Calculated properties

Q: What does LAK on r²SCAN geometries give for the metal with the most spin at an O vacancy (charge +1) in amorphous In-Ga-Zn oxide (In:Ga:Zn = 2:1:3) (remark: not checked against measurements; a learned potential made the glass; the isotropic part lacks core polarization; such forms are almost never the stable ones; some sites may ionize in a larger cell; some sites aren't minima in HSE06)?
A: The isotropic ¹¹⁵In hyperfine coupling (mean over 10 sites where that is In) is 3433 MHz, the isotropic ¹¹⁵In hyperfine coupling (lowest of 10 sites where that is In) is 2058 MHz, the isotropic ¹¹⁵In hyperfine coupling (highest of 10 sites where that is In) is 4999 MHz and the scatter (1σ) of the isotropic ¹¹⁵In hyperfine coupling (over 10 sites where that is In) is 961 MHz.

Task: estimate the r2SCAN result for polar orthorhombic (Pca21) HfO2 with Co on 6.25% of the cation sites and compensating vacancies on 3.12% of the O sites (stress-free, one quasi-random Hf30Co2O62 cell, single domain, axis 1 the long one and 3 along the polarization as counted from fluorite) (remark: not checked against measurements).
Answer: elastic constant C44 83 GPa, elastic constant C55 75 GPa and elastic constant C66 113 GPa

Task: estimate the r2SCAN result for substitutional carbon (C_O) with additional fluorine near the a-Al<sub>2</sub>O<sub>3</sub>/a-InGaZnO<sub>4</sub> heterointerface (z = 1.2 Å into amorphous InGaZnO<sub>4</sub>, with z = 0 at interface 1) (remark: one site in one model; one charge is only metastable; the glass itself may hold the carrier; includes a wider rearrangement of the stack; the same calculation in HSE06 missed its lab check).
Answer: transition level above valence band of amorphous InGaZnO4 (+2/+1) 1.88 eV

Q: What does harmonic transition-state theory on rev-vdW-DF2 give for the reaction RhCl(PF3)2* + Si* → Rh(PF3)2* + SiCl* on Si-terminated MnP-type RhSi(011) (axes b < a < c) (remark: this method missed its lab check on barriers)?
A: The log10 of the backward rate constant in s⁻¹ (300 °C, per site at unit coverages) is 7.5.